First-principles data

[r²SCAN+D4] KYbSiS4 (space group P2_1) (remark: in its own antiferromagnetic order): net magnetic moment μ = 0.00 μB per atom
[PBE+D3] Co2B (space group I4/mcm): net magnetic moment μ = 0.64 μB per atom [measured: saturation moment per atom = 0.507 μB (printed per 3d atom)]